Calculated properties

According to LDA, a neutral vacancy on the Ge sublattice (V<sub>Ge</sub>) (site 2 of 5) in rhombohedral Ge<sub>5</sub>Si<sub>7</sub> (space group No. 146) (24 atoms per supercell) (remark: doubtful: the moment doesn't fit the electron count, so bands are partly filled on this k-mesh) has a total magnetic moment per cell of 0.583 μB and a largest atomic spin magnetic moment of 0.062 μB. According to PBEsol, HfZrTi2O8 (space group C2) has an avg. distance from Hf to its 6 NNs of 2.058 Å and an avg. distance from Zr to its 6 NNs of 2.074 Å. According to MACE-MPA-0+D3(BJ) (machine-learned potential), a sheet of Li2TeO3 (space group C2/c) (2 layers) has a cleavage energy E<sub>cl</sub> of 0.39 J/m^2. According to rSCAN, monoclinic ordered Sn<sub>0.5</sub>Ge<sub>0.5</sub>Se<sub>0.5</sub>S<sub>0.25</sub>Te<sub>0.25</sub> (space group No. 6) (remark: doubtful) has an electron effective mass of 0.22 mₑ. According to PBEsol, a neutral O interstitial (O<sub>i</sub>) in rhombohedral ordered ZnGa<sub>0.5</sub>Al<sub>1.5</sub>O<sub>4</sub> (space group No. 166) (28 atoms per supercell) has a max. displacement of host atoms of 0.598 Å. According to PBE, the (110) surface of Pd (space group Fm-3m) (4.1 Å film) (remark: doubtful: it includes the strain energy of another functional's geometry) has a surface energy γ of 1.60 J/m^2. In the lab, Pd (fcc, Fm-3m) shows a mean surface energy of 2.1 J/m². According to LDA, MnP-type NiGe (100) (thickness t = 7.9 Å) has a work function Φ of 4.88 eV. According to PET-OMat-S (machine-learned potential), the (11-20) surface of Mg4SiGe (space group R-3m) (11.2 Å film) has a surface energy γ of 0.77 J/m^2. According to PBEsol, a neutral H interstitial in YNbO4 (space group P2/c) (24-atom cell) has a total magnetic moment per cell of 0.994 μB and a largest atomic spin magnetic moment of 0.501 μB. According to HSE06@PBE, tetragonal Na<sub>2</sub>BrF (110) (space group No. 123) (thickness t = 14.0 Å) has a calculated minimum vertical band gap of 6.129 eV. According to PBE, rhombohedral B<sub>2</sub>NP (11-20) (space group No. 160) (thickness t = 5.8 Å) has an ionization potential of 5.38 eV. According to LDA, cubic PdTe<sub>2</sub> (001) (space group No. 205) (thickness t = 13.3 Å) (remark: doubtful: it includes the strain energy of another functional's geometry) has a surface energy γ of 0.57 J/m^2. At the r²SCAN level, AlB3P4 (space group P-43m) shows a cell volume per atom of 13.8 Å³/atom. At the EAM (force field) level, L12 Fe<sub>3</sub>Pd (111) (space group No. 221) (thickness t = 6.5 Å) shows a surface energy γ of 1.44 J/m^2. At the revPBE level, SiC3 (space group P-4m2) (remark: doubtful: the cell and its end members may not have kept one structure) shows an enthalpy of mixing ΔH<sub>mix</sub> with respect to pure Fd-3m carbon and Fd-3m silicon of 422.7 meV atom⁻¹. According to PBEsol, triclinic ordered Cs<sub>2</sub>Sn<sub>0.5</sub>Ge<sub>0.5</sub>I<sub>3.5</sub>Cl<sub>2.5</sub> (space group No. 1) has a directional harmonic mean hole mass ⟨1/m<sub>h</sub>*⟩⁻¹ of 0.786 mₑ and an alloy formation enthalpy from the R-3m parent compounds Cs<sub>4</sub>SnGeCl<sub>12</sub> and Cs<sub>4</sub>SnGeI<sub>12</sub> of 21.64 meV atom⁻¹. At the PBE+D3(BJ) level, a 2D form of monoclinic HfZrSnSe<sub>6</sub> (space group No. 8) (N = 2 layers) shows an ionization potential of 5.71 eV. According to PBE, a neutral Ge interstitial (Ge<sub>i</sub>) in rhombohedral Ge (space group No. 166) (referenced to the elemental phases, 32 atoms per supercell, biaxial ε<sub>∥</sub> = +2% in (111)) (remark: doubtful) has a ΔE<sub>f</sub> of 2.89 eV. According to LDA (VWN), Ti3Ta2NbC6 (space group P2/m) has an average DOS within approximately ±0.4 eV of the Fermi level of 0.299 states/eV per atom. At the HSE06 level, neutral antisite Ga on the Al sublattice (Ga<sub>Al</sub>) (site 2 of 2) in triclinic ordered Ga<sub>0.5</sub>Al<sub>0.5</sub>As (space group No. 1) (36 atoms per supercell) shows a calculated widest DOS gap near the Fermi level E<sub>F</sub> of 1.747 eV and a calculated electronic gap between occupied and empty levels of 1.747 eV. According to PBE+D3(BJ), As substituting for S (As<sub>S</sub>) in orthorhombic CuGaSTe (space group No. 24) (1 out of 8) (remark: doubtful: it includes the strain energy of another functional's geometry) has a substitution energy E<sub>sub</sub> of 1.26 eV. According to PBEsol, orthorhombic CrTaO<sub>4</sub> (100) (space group No. 31) (thickness t = 7.6 Å) has a largest atomic spin magnetic moment of 2.254 μB. According to PBEsol, the (010) surface of HfTiSi2 (space group Pmc21) (15.3 Å film) has a mean nearest-neighbor separation of 2.506 Å, a film thickness (nucleus to nucleus) of 14.37 Å and a shortest interatomic contact of 2.377 Å. According to PBEsol, the (100) surface of FeTa2O6 (space group P42/mnm) (7.2 Å film) has a magnetization M of 0.44 μ_B/atom.